Calculated properties

Crystal & Symmetry & System & Method & Result \\
\hline
Y$_3$AlO$_6$ & Cm & (001) biaxial strain, ε = -2.4% & GGA-PBEsol & first-shell Y bond distance (max.) 2.438 Å; strain along the (001) plane normal 1.239 % \\
YNbCoAu & Amm2 & - & r²SCAN & first-shell Y bond distance (max.) 2.835 Å \\